{"compound": "a-InGaZnO4", "system": "Zn atom (bonded to 4 O; 3.39 Å from the defect) at an O vacancy holding one H (charge -1; as H on metal; the missing O was bonded to 3 In and 1 Zn; nearest metals Zn at 1.5 Å, Zn at 1.7 Å, Zn at 1.8 Å, Zn at 2.4 Å and Zn at 3.2 Å)", "method": "HSE06 on r2SCAN geometries", "remark": "such values missed their lab check; a learned potential made the glass; metals trap two of the electrons, and in HSE06 such forms are almost never as stable as charge +1; includes a lasting rearrangement of the glass", "⁶⁷Zn quadrupole coupling constant (C_Q) [MHz]": -20.2}